DFT results

Q: What does HISS give for ordered GaP0.8As0.2 (R3m) (lattice fixed to that of Ga5P4Sb)?
A: The calculated energy gap is 2.33 eV.
When unstrained GaP0.8As0.2 (alloy, F-43m) is measured, the band gap is 2.06 eV (polycrystal, indirect, photovoltaic and luminescence).

Q: What does HSE give for K2SCl4 (I4/mmm)?
A: The calculated energy gap is 3.60 eV.

Q: What does evGW0@r2SCAN give for Li3PS3 (R3m)?
A: The calculated energy gap is 4.26 eV.

Q: What does LAK give for AuInSn (F-43m)?
A: The calculated energy gap is 0.00 eV.